| crystal | space group | case | theory | remark | electron affinity [eV] |
|---|---|---|---|---|---|
| Rb2LiAlH6 (110) surface | Fm-3m | 8.4 Å thick film | r2SCAN meta-GGA | - | 1.91 |
| Cs3CoH6 (110) surface | Fm-3m | 12.4 Å thick film | HSE06 hybrid DFT | - | 1.15 |
| WMoSe2Te2 | Cm | sheet, 3 layers | optB88-vdW | doubtful | 3.91 |
| K2CuCoH6 | - | slab model of the (11-20) surface, slab thickness of about 11 Å, indexed in the ordered cell, H atoms nearest the surface replaced with Br | MS1 | - | 4.65 |
| CuC4N2H4Cl2 | C2/m | ultrathin sheet, N = 3 layers | HSE06+D3 | - | 3.99 |
| Li3Ba2TaN4 | C2/c | (001) surface, 4.8 Å film | DFT (PBEsol) | - | 1.18 |
| YBr3 | - | neutral Br antisite on the Y site in a sheet, periodic cell with 32 atoms | r2SCAN meta-GGA | - | 6.84 |
| Fr2NiCl6 (110) surface | Fm-3m | 14.5 Å thick film | r2SCAN meta-GGA | - | 6.06 |
| SrSiAs2O8 (100) surface | C2/m | 3.9 Å thick film | HSE06 hybrid DFT | - | 5.46 |
| Pb5Sn2Se7 | C2/m | (001) surface, 9.5 Å film | DFT (PBEsol) | - | 4.11 |
| InRhF6 | C2/m | ultrathin sheet, thickness 1 layer | SCAN | - | 5.39 |
| MgZn2Te3 (110) surface | C2221 | 17.7 Å thick film | HISS | - | 3.49 |
| Ba2Si (001) surface | Pnma | 10.0 Å thick film | HSE12s | - | 1.80 |
| Pb4SSe2Te (110) surface | P4/mmm | 9.2 Å thick film | DFT (PBEsol) | - | 3.87 |
| CaAlSiH (11-20) surface | P3m1 | 8.2 Å thick film | AM05 | - | 3.58 |
| MoTlOCl4 | - | sheet | DFT-LDA | - | 5.78 |
| ordered Si0.5Ge0.25Sn0.25 (110) surface | Fmm2 | slab thickness 13.0 Å, H-passivated | HSE06 hybrid DFT | - | 3.72 |
| InGa4As4Sb (100) surface | Imm2 | 8.3 Å thick film | r2SCAN+D3(BJ) | - | 3.92 |
| Ca2GaGeAs (010) surface | P21/m | 8.3 Å thick film | r2SCAN+D3(BJ) | - | 3.60 |
| SnBr2 | P-3m1 | sheet, 4 layers | MS2 | - | 4.22 |
| ordered Sr0.5Ca1.5Ge (110) surface | Pmc21 | 12.8 Å thick film | HSE06 hybrid DFT | - | 1.99 |
| In3Al2P4Sb (11-20) surface | R3m | 4.1 Å thick film | DFT-LDA | - | 3.87 |
| Mg2ZnO3 (100) surface | Cmc21 | 4.9 Å thick film | r2SCAN meta-GGA | - | 2.55 |
| ScInCrF6 (100) surface | C2 | 11.6 Å thick film | PBEsol+U | - | 2.69 |